Computed values

| formula | case | method | remark | result |
|---|---|---|---|---|
| transition state of the gas-phase reaction Al(CH3CH(CH3)O)(CH3)2 + Si(OH)3(Si(OH)3) → Al(CH3CH(CH3)O)(Si(OH)3)(CH3) + Si(OH)3(CH3) | singlet path, step 2 of 2; second reactant: a molecular model of an oxygen vacancy, which is an Si-Si bond; surface modeled: silica | ωB97X-D3(BJ) | another of the model's groups binds in the highest saddle, which may lie too low | magnitude of the imaginary wavenumber 107 cm^-1; d(Al–O) of the shorter extra bond linking the two reactants 1.99 angstrom; MBO(Al–O) for the shorter additional inter-reactant bond 0.46; Al···O separation in the longer of the additional bonds joining the reactants 2.17 angstrom; Mayer bond order of the longer additional Al-O bond between the two reactants 0.33; Al···Si separation in the additional bonding contact between the reactants 3.03 angstrom |
| transition state for gas-phase ligand exchange between Ga(C2H5)3 and SiCl(CH3)3 to give Ga(C2H5)2Cl and Si(CH2CH3)(CH3)3 | along the singlet reaction coordinate | ωB97X-D3(BJ) | - | magnitude of the imaginary wavenumber 156 cm^-1; H···Si separation in the additional bonding contact between the reactants 2.10 angstrom; bond order (Mayer) of the additional H···Si bonding interaction between the reactants 0.13; total Hirshfeld charge of the reactant 1 fragment -0.05 e |
| third transition state in the aqueous cleavage of the Hf-O bond of Hf(OH)3-OHf(OH)3 (a cluster model of HfO2) by two HF | 3 further explicit waters, etchant at 1 mol/L, its parts already together, a path on which the metal first binds the new group; at this point: 2 H transfers | B3LYP-D4/C-PCM | - | magnitude of the imaginary wavenumber 704 cm^-1 |
| the transition state of the gas-phase protolysis SiCl(CH3)3 + PH3 → CH3Si(CH3)2PH2 + HCl | singlet path, step 2 of 2 | ωB97X-D3(BJ) | - | magnitude of the imaginary wavenumber 634 cm^-1; Cl···P separation in the additional bonding contact between the reactants 2.97 angstrom; bond order (Mayer) of the additional Cl···P bonding interaction between the reactants 0.19; total Hirshfeld charge of the reactant 1 fragment -0.31 e |
| transition state for gas-phase ligand exchange between Hf(C2H5)Cl3 and Zn(C2H5)2 to give Hf(C2H5)2Cl2 and Zn(C2H5)Cl | along the singlet reaction coordinate | ωB97X-D3(BJ) | - | magnitude of the imaginary wavenumber 37 cm^-1; Hf···H separation in the additional bonding contact between the reactants 2.28 angstrom; bond order (Mayer) of the additional Hf···H bonding interaction between the reactants 0.14; Cl···Zn separation in the additional bonding contact between the reactants 2.81 angstrom; bond order (Mayer) of the additional Cl···Zn bonding interaction between the reactants 0.16; total Hirshfeld charge of the reactant 1 fragment -0.15 e |
| transition state in the aqueous cleavage of the Hf-O bond of Hf(OH)3-OAl(OH)2(H2O) (a cluster model of doped or mixed HfO2) by OH⁻ | 3 further explicit waters, etchant at 1 mol/L, hydrolysis; at this point: Hf-O breaks | B3LYP-D4/C-PCM | - | magnitude of the imaginary wavenumber 83 cm^-1 |
| the transition state of the gas-phase addition OsO4 + HBr → OsO3(OH)Br | singlet path | ωB97X-D3(BJ) | - | magnitude of the imaginary wavenumber 1101 cm^-1; total Hirshfeld charge of the reactant 1 fragment 0.14 e |
| the transition state of the gas-phase protolysis TiBr4 + CH3SH → Ti(CH3S)Br3 + HBr | singlet path | ωB97X-D3(BJ) | - | magnitude of the imaginary wavenumber 282 cm^-1; total Hirshfeld charge of the reactant 1 fragment -0.11 e |
| gas-phase insertion TS for SiHCl3 + SiHCl → SiHCl2SiHCl2 | along the singlet reaction coordinate | ωB97X-D3(BJ) | - | magnitude of the imaginary wavenumber 183 cm^-1; total Hirshfeld charge of the reactant 1 fragment 0.00 e |
| transition state of the gas-phase oxidative addition TaHCp2 + Si2H6 → TaH(SiH3)2Cp2 | along the singlet reaction coordinate | ωB97X-D3(BJ) | spin-contaminated | magnitude of the imaginary wavenumber 117 cm^-1; total Hirshfeld charge of the reactant 1 fragment 0.07 e; absolute net spin population of the first-reactant fragment 0.05 |
| transition state of the gas-phase protolysis Pt(CH3)3Cp + HI → Pt(CH3)3I + CpH | along the singlet reaction coordinate | ωB97X-D3(BJ) | - | magnitude of the imaginary wavenumber 394 cm^-1; total Hirshfeld charge of the reactant 1 fragment 0.45 e |
| transition state for the abstraction channel leading to Al(CH2)(CH3)Cl + NH3 in the gas-phase reaction of Al(CH3)2Cl with NH2 | reaction path with spin multiplicity 2 | ωB97X-D3(BJ) | - | magnitude of the imaginary wavenumber 1350 cm^-1; Al···N separation in the additional bonding contact between the reactants 1.91 angstrom; bond order (Mayer) of the additional Al···N bonding interaction between the reactants 0.77; total Hirshfeld charge of the reactant 1 fragment 0.05 e; summed atomic spin populations Σρ_spin of the reactant 1 fragment 0.89 |